First-principles data

r²SCAN gives a (010)-oriented surface of HfO₂ (hafnium dioxide) (P2₁/c) (baddeleyite structure, axes a < b < c, β = 100°, 15.5 Å slab, relaxed in the 1×1 cell, cut between atomic planes 0.08 Å apart, with O outermost on both sides) (remark: may depend on the slab's thickness; the slab may have begun to change phase, so it may depend on the thickness; may be a surface state) an energy to raise an electron from the highest filled state to the vacuum level of 8.27 eV.
r2SCAN+rVV10 predicts that a (101̄0)-oriented surface of BN (boron nitride) (P6₃/mmc) (layered hexagonal structure, 17.3 Å slab, relaxed in the 1×1 cell, cut between atomic planes 1.44 Å apart, with B and N outermost on both sides) (remark: may be a surface state) has an energy to raise an electron from the highest filled state to the vacuum level of 6.66 eV.
r²SCAN predicts that cleavage through a sheet of Y on Al sites in the (10-10) plane of AlN (aluminium nitride) (P6₃mc) (wurtzite phase, Y areal density 1.62 nm⁻² (1 per 4 in-plane primitive cells), neutral supercell, cleavage plane between atomic layers separated by 1.79 Å, mixed Al/N termination on each side, Y on the relaxed cleavage surface) (remark: may depend on the slab's thickness; may be a surface state) has an ionization energy from the highest occupied level of the Y-containing surface of 4.40 eV.
r²SCAN gives a (0001)-oriented surface of SiO₂ (silicon dioxide) (P3₁21) (α-quartz structure, 16.2 Å slab, relaxed in the 1×1 cell, cut between atomic planes 0.54 Å apart, with O outermost on both sides) (remark: may depend on the slab's thickness; the slab may have begun to change phase, so it may depend on the thickness; may be a surface state) an energy to raise an electron from the highest filled state to the vacuum level of 8.82 eV.
r²SCAN gives a (110)-oriented surface of CaF₂ (calcium difluoride) (Fm3̄m) (C1 fluorite lattice cleaved at a 1.92 Å interlayer gap, 15.4 Å slab relaxed with 1×1 in-plane periodicity, Ca and F in the outer layer of each face) (remark: may be a surface state) an energy to raise an electron from the highest filled state to the vacuum level of 7.07 eV.
r2SCAN+rVV10 predicts that a (0001)-oriented surface of MoS₂ (molybdenum(IV) sulfide) (P6₃/mmc) (2H polytype, 24.9 Å slab, relaxed in the 1×1 cell, cut between atomic planes 3.10 Å apart, with S outermost on both sides) (remark: may be a surface state) has an energy to raise an electron from the highest filled state to the vacuum level of 5.55 eV.
r²SCAN gives a (111)-oriented surface of CeO₂ (cerium(IV) oxide) (Fm3̄m) (C1 fluorite lattice cleaved at a 1.57 Å interlayer gap, 15.7 Å slab relaxed with 1×1 in-plane periodicity, O as the outer layer of each face) (remark: may be a surface state) an energy to raise an electron from the highest filled state to the vacuum level of 6.58 eV.
r²SCAN predicts that the (110) surface of NaCl (Fm-3m) (15.8 Å slab, relaxed in the 1×1 cell, cut between atomic planes 1.98 Å apart, with Na and Cl outermost on both sides) (remark: may be a surface state) has an energy to raise an electron from the highest filled state to the vacuum level of 6.52 eV.